Computed values

According to r²SCAN, a random alloy of Ti2.5Sc2.5Ge3 (space group P63/mcm) has an energy of mixing of 60.4 meV per atom, a regular-solution coefficient of the mixing energy of 0.387 eV per shared site, a mass density of 5.20 g/cm3 and an excess volume over the linear Vegard interpolation between end members of -0.3 %.
According to r²SCAN, a defect pair of a Ti dopant on a Hf site and a Zr dopant on a Hf site in monoclinic hafnium(IV) oxide has an acceptor level (0/−) above Ev of 3.31 eV and a double acceptor level (−/2−) above Ev of 4.40 eV.
At the r²SCAN level, a random solid solution of Ta0.067Si0.933C (space group #216) shows a mean separation between nearest-neighbor silicon and carbon atoms of 1.89 Å and a mean separation between nearest-neighbor tantalum and carbon atoms of 2.06 Å.
At the r²SCAN level, C on O's site next to Mo on In's site in bixbyite In2O3 (space group Ia-3) (remark: C_O–Mo_In(+6) has rearranged away from the named sites; C_O–Mo_In(+6) may not be converged; the host may rearrange around C_O–Mo_In(+6); a level of C_O–Mo_In may be missing) shows a metastable transition level (7+/6+) above Ev of -0.23 eV and a metastable transition level (6+/5+) above Ev of 0.71 eV.
According to r2SCAN with HSE06 band edges, a Zr dopant on a La site in CuLa3S7Si (space group #173) (growth conditions giving the lowest defect formation energy) (remark: further charges may be stable) has a formation energy E_f of the defect with charge +1 for a Fermi level at the top of the valence band of -0.62 eV, a formation energy E_f of the defect with charge 0 for a Fermi level at the top of the valence band of 1.37 eV and a formation energy E_f of the defect with charge -1 for a Fermi level at the top of the valence band of 4.36 eV.
According to r²SCAN, the (10-10) facet of AlC3Zr4 (space group #194) (outermost layer Al (out of Zr2AlC2), subsurface 2 Zr (out of Zr4C2), 2 C (out of Zr2AlC2), Zr2Al (out of Zr2AlC2), Zr2C2 (out of Zr4C2), Zr2C2 (out of Zr2AlC2) and Zr2AlC2) has a Δz of surface Al (positive away from the slab center) of -1.42 Å.
According to r2SCAN+rVV10, GeSnTe2 (space group #160) has an average volume per atom of 31.2 Å^3/atom.
According to r²SCAN, the (1 0 0) facet of GeNbPt (space group #62) (outermost layer Nb, subsurface Pt) has a work function Φ of 3.80 eV.
At the r2SCAN with HSE06 band edges level, an As vacancy defect in AsNbO5 (space group #85) (remark: further charges may be stable) shows a number of unpaired electrons in the +3 charge state of 0.00, a number of unpaired electrons in the +2 charge state of 1, a number of unpaired electrons in the 0 charge state of 1, a number of unpaired electrons in the -1 charge state of 2, a number of unpaired electrons in the -2 charge state of 1 and a number of unpaired electrons in the -3 charge state of 0.00.
According to r²SCAN, the (100) surface of Ta2Ge (space group Pnma) (ending in Ta over Ta) has a work function Φ of 4.34 eV.
At the r2SCAN with HSE06 band edges level, a Ge vacancy defect in lithium calcium germanate (space group #121) (remark: further charges may be stable) shows a triple donor level (3+/2+) above Ev of 0.22 eV, a triple donor level (3+/2+) below Ec of 5.95 eV, a double donor level (2+/+) above Ev of 1.59 eV, a double donor level (2+/+) below Ec of 4.59 eV, a donor level (+/0) above Ev of 2.36 eV and a donor level (+/0) below Ec of 3.81 eV.
According to r²SCAN, the (001) surface of V3SiC (space group Pnma) (ending in V over C, V and V) has a work function Φ of 4.01 eV.
At the r2SCAN with HSE06 band edges level, a B vacancy defect in B2CaGeO6 (space group #148) shows a number of unpaired electrons in the +2 charge state of 1, a number of unpaired electrons in the +1 charge state of 0.00, a number of unpaired electrons in the -1 charge state of 2, a number of unpaired electrons in the -2 charge state of 1 and a number of unpaired electrons in the -3 charge state of 0.00.
At the r²SCAN level, the (0 1 0) facet of AgCu3F9 (space group #11) (outermost layer F (out of AgF3), subsurface 3 F) shows a work function Φ of 8.65 eV.
At the r²SCAN level, a random solid solution of BaAl2GeSi (space group #139) shows an average volume per atom of 23.4 Å^3/atom.
According to HSE, an interstitial Al atom in rutile titanium(IV) oxide has a spectral width of the emission at T = 300 K (h⁺ capture, initial q = +2) of 0.67 eV.
At the RPA+ on r2SCAN's orbitals level, Pd_i diffusion in zinc-blende boron nitride (q=+2, unpaired electrons: 2) (remark: If the spin changes on the way, to 0 unpaired electrons, the barrier in r2SCAN could be as low as 2.29 eV; In HSE06 the form with 0 unpaired electrons is 0.10 eV lower, and its own barrier is 2.36 eV; The program warned of lost_moment; this method missed its lab check) shows a migration barrier in all three dimensions of 2.23 eV.
According to DD-RSH-CAM, V on Si's site in 4H-SiC (space group P63mc) (site 2a at 0 0 0) has a spectral width of the emission at T = 300 K (h⁺ capture, initial q = -1) of 0.46 eV.
According to r²SCAN, the (10-10) surface of Tb3WO6(BO3) (space group P63) (ending in O over O and O) (remark: 4f levels left out) has an energy of filled surface states above the top of the valence band of 0.34 eV and an isotropic surface stress f (tensile positive) of -1.0 N/m.
At the r2SCAN+rVV10 with HSE06 band edges level, antisite Se on the Ge sublattice in γ-GeSe4Sr2 shows a double acceptor level (−/2−) above Ev of 1.87 eV and a double acceptor level (−/2−) below Ec of 0.83 eV.
According to HSE, F on O's site in RbTiO(PO4) (space group Pna21) (site 4a at 0.22 0.55 0.68) has a donor level (+/0) above Ev of 3.95 eV and a donor level (+/0) below Ec of 0.84 eV.
At the HSE level, the (1 1 0) facet of Cd2CuGaSe4 (space group #121) (outermost layer Cd2Se2, subsurface CuGaSe2, from the bulk band edges) shows a valence band maximum below the vacuum level of 5.91 eV.
At the r2SCAN with HSE06 band edges level, a Sn interstitial in CaSnSr (space group #62) (growth conditions giving the lowest defect formation energy) shows a formation energy E_f of the defect with charge -2 for a Fermi level at the top of the valence band of 3.35 eV.
At the r2SCAN with HSE06 band edges level, Li on Mg's site in LiMg4Os2H13 (space group P63/mmc) (site 4f at 1/3 2/3 0.55, in equilibrium with the phases into which the crystal would decompose) (remark: further charges may be stable) shows a defect formation energy E^f for a mid-gap Fermi level of 1.04 eV.
At the r2SCAN+rVV10 with HSE06 band edges level, a Li dopant on a Cd site in defect chalcopyrite Al2CdTe4 (remark: further charges may be stable) shows a PL band width W(300 K) for electron capture by the 0 state of 0.30 eV.
At the r2SCAN with HSE06 band edges level, a Na vacancy defect in BNa2O3Rb (space group #59) (remark: further charges may be stable) shows a number of unpaired electrons in the 0 charge state of 1 and a number of unpaired electrons in the -1 charge state of 0.00.
According to r2SCAN with HSE06 band edges, N on O's site in Ba5Ta4O15 (space group P-3m1) (site 3e at 0.5 0 0, in the growth that favours it most) has a defect formation energy E^f for a mid-gap Fermi level of 1.41 eV.
At the r2SCAN+rVV10 with HSE06 band edges level, a P dopant on a S site in 1T-platinum disulphide (space group #164) (growth conditions giving the lowest defect formation energy) shows a formation energy E_f of the defect with charge 0 for a Fermi level at the top of the valence band of 1.52 eV and a formation energy E_f of the defect with charge -1 for a Fermi level at the top of the valence band of 1.80 eV.
According to r2SCAN with HSE06 band edges, a F dopant on an O site in calcium magnesium disilicate (space group #15) (8f (0.13, 0.1, 0.69), growth conditions giving the lowest defect formation energy) has a formation energy E_f of the defect with charge +1 for a Fermi level at the top of the valence band of -2.97 eV, a formation energy E_f of the defect with charge 0 for a Fermi level at the top of the valence band of 2.64 eV and a formation energy E_f of the defect with charge -1 for a Fermi level at the top of the valence band of 7.13 eV.
At the HSE level, a defect pair of substitutional Be and substitutional Sn in carbon (space group #227) shows a defect magnetic moment μ in the q = +1 state of 1 μ_B, a defect magnetic moment μ in the q = 0 state of 0 μ_B, a defect magnetic moment μ in the q = -1 state of 1 μ_B and a defect magnetic moment μ in the q = -2 state of 0 μ_B.
According to r²SCAN, a self-localized hole in FK5O13Si4Y2 (space group #11) has a polaron stabilization energy of 0.89 eV, a level position above the VBM of 2.14 eV and a distortion energy E_dist of 1.25 eV.
At the r2SCAN on a learned potential's paths level, vacancy-mediated Ca self-diffusion in Ca2O4Zr (space group #55) (ion charge: 2, path: the easiest) shows a migration energy ΔEm of 0.63 eV.